Crystal	Case	Method	Remark	Result
solid In(C4H10NO)(tBu)2 (C4H10NO has SMILES CNCCC[O-])	molecular crystal, space group Pbcn, 8 formula units per primitive cell, hypothetical packing copied from the Ga analogue	rev-vdW-DF2	-	average length of the In–O bonds 2.124 Å; average length of the In–C bonds 2.226 Å; average length of the In–N bonds 2.338 Å; nearest O–H distance between neighboring molecules 1.79 Å; nearest C–H distance between neighboring molecules 2.60 Å; nearest O–N distance between neighboring molecules 2.79 Å
amorphous InSnO_x with In/Sn = 1/1 (atomic ratio)	-	r2SCAN meta-GGA	a learned potential made the glass	In–O bond length (mean) 2.194 Å; Sn–O bond length (mean) 2.082 Å